Calculated properties

r2SCAN meta-GGA run on Ag5BiTe6 [#12] finished: a = 7.313 angstrom, cell parameter along the b axis = 12.58 angstrom, unit cell dimension c = 7.331 angstrom, density = 7.931 g/cm3, mean nearest-neighbour distance = 2.880 angstrom, angle β between the conventional lattice vectors a and c = 110.0 degrees
r2SCAN meta-GGA run on TaPt [#129] finished: a = 3.344 angstrom, unit cell dimension c = 5.976 angstrom, density = 18.69 g/cm3, mean nearest-neighbour distance = 2.691 angstrom, minimum nearest-neighbour distance = 2.691 angstrom
r2SCAN meta-GGA run on Tl6SI4 [#128], Br_I, 1 of 16 replaced finished: a = 9.306 angstrom, unit cell dimension c = 9.775 angstrom, avg. dopant–NN distance (6 neighbors) = 3.380 angstrom, relative variation of the volume per atom = -0.863 %
DFT (PBEsol) run on MgHfZrAg, slab cut parallel to the (110) plane, around 9 Å in thickness finished: a = 4.457 angstrom, cell parameter along the b axis = 8.202 angstrom, mean nearest-neighbour distance = 2.861 angstrom, height difference Δz between the highest and lowest atoms = 6.787 angstrom
r2SCAN meta-GGA run on NbRhAs2 [#62] finished: a = 5.707 angstrom, cell parameter along the b axis = 3.556 angstrom, unit cell dimension c = 12.86 angstrom, density = 8.798 g/cm3, mean nearest-neighbour distance = 2.490 angstrom, minimum nearest-neighbour distance = 2.436 angstrom
r2SCAN meta-GGA run on AgInSe2 [#166], C_Se, 12.5% C doping finished: a = 3.901 angstrom, unit cell dimension c = 19.93 angstrom, avg. dopant–NN distance (6 neighbors) = 2.641 angstrom, relative variation of the volume per atom = -2.799 %
r2SCAN meta-GGA run on tetragonal Cu2CdGeSe4, Sb_Ge, 1 of 4 replaced finished: a = 5.800 angstrom, unit cell dimension c = 11.24 angstrom, avg. dopant–NN distance (4 neighbors) = 2.662 angstrom, relative variation of the volume per atom = 2.348 %
DFT (PBEsol) run on zinc-blende InP [#216], Be_In, 1 of 16 replaced finished: a = 5.812 angstrom, avg. dopant–NN distance (4 neighbors) = 2.215 angstrom, relative variation of the volume per atom = -3.309 %
r2SCAN meta-GGA run on TiFe4Zn [F-43m], Mg substituting for Zn, 1 in 4 (remark: doubtful) finished: a = 6.794 angstrom, avg. dopant–NN distance (16 neighbors) = 2.865 angstrom, relative variation of the volume per atom = 1.374 %
DFT (PBEsol) run on Cs2PbCrCl6 [#87], Sb_Pb, 1 of 4 replaced finished: a = 7.427 angstrom, unit cell dimension c = 10.50 angstrom, avg. dopant–NN distance (6 neighbors) = 2.715 angstrom, relative variation of the volume per atom = -0.623 %
HSE06 hybrid DFT run on RbMgCrF6 [#149] finished: a = 5.254 angstrom, unit cell dimension c = 6.134 angstrom
r2SCAN meta-GGA run on KYTe2 [#166] finished: a = 4.492 angstrom, unit cell dimension c = 24.52 angstrom
DFT (PBEsol) run on NiSn4 [#125], Al_Sn, 6.25% Al doping finished: a = 6.194 angstrom, unit cell dimension c = 5.687 angstrom, avg. dopant–NN distance (2 neighbors) = 2.559 angstrom, relative variation of the volume per atom = -1.911 %
r2SCAN meta-GGA run on Pb7S4Se3 [#8], Sb_Pb (site 7 of 7), 1 of 21 replaced finished: a = 7.392 angstrom, cell parameter along the b axis = 4.305 angstrom, unit cell dimension c = 24.71 angstrom, avg. dopant–NN distance (6 neighbors) = 2.901 angstrom, relative variation of the volume per atom = 0.466 %
DFT (PBEsol) run on TaMoN [P4/nmm], Fe substituting for Mo, 1 in 8 finished: a = 3.050 angstrom, unit cell dimension c = 7.710 angstrom, mean dopant–nearest-neighbour distance = 1.960 angstrom, relative variation of the volume per atom = -1.498 %
r2SCAN meta-GGA run on K2BaTa3O9 [P-3m1], Nb substituting for Ta (site 2 of 2), 1 in 6 finished: a = 5.695 angstrom, unit cell dimension c = 6.984 angstrom, avg. dopant–NN distance (6 neighbors) = 2.036 angstrom, relative variation of the volume per atom = 0.207 %
HSE06 hybrid DFT run on SrSnO3 [#63] finished: a = 3.181 angstrom, cell parameter along the b axis = 10.78 angstrom, unit cell dimension c = 7.686 angstrom, density = 6.406 g/cm3, mean nearest-neighbour distance = 2.162 angstrom, minimum nearest-neighbour distance = 2.051 angstrom [measured: SrSnO3 (orthorhombic, Pnma): density 6.56 g/cm³ (powder, X-ray density)]
DFT (PBEsol) run on BiSb2GaSe6, Cd substituting for Ga in a sheet, 1 in 4 finished: a = 3.998 angstrom, cell parameter along the b axis = 6.867 angstrom, height difference Δz between the highest and lowest atoms = 6.954 angstrom, avg. dopant–NN distance (4 neighbors) = 2.764 angstrom, change in the in-plane area per atom = 0.864 %
HSE06 hybrid DFT run on Ga2Se2Te [#109], Al_Ga, 12.5% Al doping finished: a = 7.341 angstrom, unit cell dimension c = 10.87 angstrom, avg. dopant–NN distance (4 neighbors) = 2.466 angstrom, relative variation of the volume per atom = -0.321 %
r2SCAN meta-GGA run on Ca2GaGeAs [#11] finished: a = 7.363 angstrom, cell parameter along the b axis = 4.141 angstrom, unit cell dimension c = 8.931 angstrom
r²SCAN+D3(BJ) run on InSiTe3 [P-31m], Tl substituting for Si, 1 in 6 finished: a = 7.155 angstrom, unit cell dimension c = 7.152 angstrom, avg. dopant–NN distance (4 neighbors) = 2.748 angstrom, relative variation of the volume per atom = 1.077 %
r2SCAN meta-GGA run on YCu6O8 [Fm-3m] finished: a = 9.212 angstrom
r2SCAN meta-GGA run on CdGa4O7 [#15] finished: a = 12.93 angstrom, cell parameter along the b axis = 9.096 angstrom, unit cell dimension c = 5.588 angstrom, angle β between the conventional lattice vectors a and c = 104.6 degrees
r²SCAN+D3(BJ) run on Be2H3BO5 [P1] finished: a = 4.412 angstrom, cell parameter along the b axis = 4.426 angstrom, unit cell dimension c = 5.246 angstrom
r2SCAN meta-GGA run on Mn3Fe2Si3 [#193], Bi_Si, 16.7% Bi doping finished: a = 7.174 angstrom, unit cell dimension c = 4.777 angstrom, avg. dopant–NN distance (11 neighbors) = 2.769 angstrom, relative variation of the volume per atom = 10.37 %
r2SCAN meta-GGA run on Cd3SnS4 [#123] finished: a = 3.929 angstrom, unit cell dimension c = 11.03 angstrom
r²SCAN+rVV10 run on Ge3Bi2Te6 [Cm], Sb substituting for Te (site 4 of 6), 1 in 18 finished: a = 7.348 angstrom, cell parameter along the b axis = 4.241 angstrom, unit cell dimension c = 21.54 angstrom, avg. dopant–NN distance (6 neighbors) = 3.145 angstrom, relative variation of the volume per atom = -0.710 %
r2SCAN meta-GGA run on Au13Cu2 [#2] finished: a = 4.983 angstrom, cell parameter along the b axis = 7.072 angstrom, unit cell dimension c = 7.563 angstrom
r2SCAN meta-GGA run on Cd6SSe2Te3 [Pmm2], As substituting for Se, 1 in 4 finished: a = 4.462 angstrom, cell parameter along the b axis = 13.42 angstrom, unit cell dimension c = 6.248 angstrom, avg. dopant–NN distance (4 neighbors) = 2.614 angstrom, relative variation of the volume per atom = -0.329 %
r2SCAN meta-GGA run on ScTi2Ir9 [P4/mmm] finished: a = 3.873 angstrom, unit cell dimension c = 11.62 angstrom
r2SCAN meta-GGA run on MgCdZn4O6 [#12] finished: a = 13.37 angstrom, cell parameter along the b axis = 3.070 angstrom, unit cell dimension c = 6.195 angstrom, density = 6.643 g/cm3, mean nearest-neighbour distance = 2.099 angstrom, angle β between the conventional lattice vectors a and c = 103.6 degrees
r2SCAN meta-GGA run on Ni3Si [Pm-3m], Bi substituting for Ni, 1 in 24 finished: a = 3.522 angstrom, avg. dopant–NN distance (12 neighbors) = 2.623 angstrom, relative variation of the volume per atom = 5.056 %